DFT results

Sc2MnNa3Se6 (C2/m); r²SCAN; spontaneous magnetization: 0.17 T; spin polarization of the density of states at the Fermi level: 100 %
Ba3SrAu2 (C2/m); r2SCAN+rVV10; spontaneous magnetization: 0.011 T; spin polarization of the density of states at the Fermi level: 3 %
ScCoIr2B (P4/mmm); r²SCAN; spontaneous magnetization: 0.26 T; spin polarization of the density of states at the Fermi level: -12 %
PdNi4W (F-43m); r²SCAN; spontaneous magnetization: 0.13 T; spin polarization of the density of states at the Fermi level: -3 %
CuNb2O6 (copper(II) niobate) (C2); r2SCAN+U; spontaneous magnetization: 0.12 T
Pt9Ni2Fe (P4/mmm); r²SCAN; spontaneous magnetization: 0.55 T; spin polarization of the density of states at the Fermi level: -30 %
Sr12Fe8O27 (P-1); r2SCAN+U; spontaneous magnetization: 0.66 T; spin polarization of the density of states at the Fermi level: 100 %
Li2VO2F2 (Cm); r2SCAN+U; spontaneous magnetization: 0.17 T
CoFeHf2 (P4/mmm); r²SCAN; spontaneous magnetization: 0.22 T; spin polarization of the density of states at the Fermi level: 53 %
VRbF4 (C2/c); r2SCAN+U; spontaneous magnetization: 0.25 T
Pt3PdNi2 (P4/mmm); r²SCAN; spontaneous magnetization: 0.48 T; spin polarization of the density of states at the Fermi level: -56 %
CoIr3 (Pmm2); r²SCAN; spontaneous magnetization: 0.64 T; spin polarization of the density of states at the Fermi level: -25 %
NaNpI4 (C2/m); r2SCAN+rVV10; spontaneous magnetization: 0.19 T
MnFeRh4Al2 (P4/mmm); r²SCAN; spontaneous magnetization: 0.98 T; spin polarization of the density of states at the Fermi level: 56 %
BaO2F (Cm); r²SCAN; spontaneous magnetization: 0.17 T
Mn2TiC (P4/nmm); r²SCAN; spontaneous magnetization: 0.028 T; spin polarization of the density of states at the Fermi level: -3 %
Ce2N2H (P-3m1); r²SCAN; spontaneous magnetization: 0.15 T; spin polarization of the density of states at the Fermi level: 100 %
MnPO4F (P21/c); r2SCAN+U; spontaneous magnetization: 0.44 T
Rh2Ba5O9 (P321); r²SCAN; spontaneous magnetization: 0.089 T; spin polarization of the density of states at the Fermi level: -100 %
Pu2MnN2Te2 (C2/m); r²SCAN; spontaneous magnetization: 1.06 T; spin polarization of the density of states at the Fermi level: 100 %
NaNpF5 (C2/c); r²SCAN; spontaneous magnetization: 0.28 T
MoCaNa2F8 (Pmmm); r2SCAN+U; spontaneous magnetization: 0.16 T
ZnCuTi4C2 (P-6m2); r²SCAN; spontaneous magnetization: 0.041 T; spin polarization of the density of states at the Fermi level: 1 %
Sc7Cs2CCl18 (R-3); r2SCAN+rVV10; spontaneous magnetization: 0.017 T; spin polarization of the density of states at the Fermi level: 99 %